{"formula": "Ce2 Si7", "sg": "Cmmm", "case": "point defect Sn_Si (4-fold site), sublattice concentration 1/28", "xc": "BEEF-vdW", "remark": "doubtful: it includes the strain energy of another functional's geometry", "substitutional energy [eV]": 0.9}
{"formula": "In2 S7 Sn3", "sg": "P2₁/m", "case": "point defect Va_Sn⁰ (site 1 of 3), calculated in a cell of 48 atoms", "xc": "HSE", "computed energy gap between occupied and unoccupied states [eV]": 0.619}
{"formula": "(100)-oriented Al2 Au1 Ba1 Ge1 surface", "sg": "I4mm", "case": "8.9 Å thick layer", "xc": "HSE", "vacuum work function [eV]": 3.5}
{"formula": "Y4CNO2", "sg": "I4/mmm", "case": "neutral N interstitial, 32-atom cell", "xc": "r²SCAN", "average DOS within approximately ±0.4 eV of the Fermi level [states/eV per atom]": 0.208}
{"formula": "Sc6AlN7", "sg": "C2/m", "case": "neutral Sc vacancy (site 3 of 3), 42-atom cell, from the pure elements", "xc": "PET-OMAD-S+D3(BJ) (machine-learned potential)", "defect formation enthalpy ΔH_f [eV]": 9.9}
{"formula": "(100)-oriented Ag1 Au2 surface", "sg": "Pnma", "case": "5.8 Å thick layer", "xc": "HSE", "remark": "doubtful: the k-mesh, or the interpolation on it, may be too coarse", "vacuum work function [eV]": 4.6}
{"formula": "Pb6 S2 Se1 Te3", "sg": "C2/m", "case": "point defect Pb_S⁰, calculated in a cell of 36 atoms", "xc": "GGA-PBEsol", "computed energy gap between occupied and unoccupied states [eV]": 0.000}
{"formula": "(100)-oriented Pb2 Pd1 surface", "sg": "I4/mcm", "case": "17.2 Å thick layer", "xc": "LDA", "average DOS within approximately ±0.2 eV of the Fermi level [states/eV per atom]": 0.538}
{"formula": "(110)-oriented Heusler TiCo₂Ge surface", "case": "6.1 Å thick layer", "xc": "GGA-PBEsol", "average distance from each atom to its closest neighbor [Å]": 2.407, "slab thickness between the outermost nuclei [Å]": 4.216, "shortest interatomic distance d_min [Å]": 2.335}
{"formula": "(112̄0)-oriented Ge2 Mg1 Sr1 Zn2 surface", "sg": "P3̄m1", "case": "4.3 Å thick layer", "xc": "r²SCAN", "average distance from each atom to its closest neighbor [Å]": 2.672, "slab thickness between the outermost nuclei [Å]": 2.819, "shortest interatomic distance d_min [Å]": 2.524}
{"formula": "(100)-oriented Au1 Pd2 Y2 surface", "sg": "P4/mbm", "case": "14.8 Å thick layer", "xc": "r²SCAN", "vacuum work function [eV]": 3.4}
{"formula": "Mo4 Ta1 Ti1 W2", "sg": "R3̄m", "xc": "PET-OMat-S (machine-learned potential)", "elastic stiffness coefficient c44 [GPa]": 89.66, "ν_H": 0.342}
{"formula": "Rh3 Si1 Y2", "sg": "R3̄m", "case": "point defect Va_Si⁰, calculated in a cell of 24 atoms", "xc": "GGA-PBEsol", "average DOS within approximately ±0.4 eV of the Fermi level [states/eV per atom]": 0.515}
{"formula": "RbMnCl2Br", "sg": "I4/mcm", "xc": "GGA-PBEsol", "computed largest energy gap near the Fermi level [eV]": 2.266, "computed energy gap between occupied and unoccupied states [eV]": 2.266}
{"formula": "ordered ZrS₀.₂Se₁.₈", "sg": "Cm", "xc": "rev-vdW-DF2", "ΔH_f [eV atom⁻¹]": -1.4}
{"formula": "chalcopyrite ZnGeP₂", "case": "point defect Co_Ge, sublattice concentration 1/8", "xc": "MACE-MPA-0+D3(BJ) (machine-learned potential)", "substitutional energy [eV]": 0.4}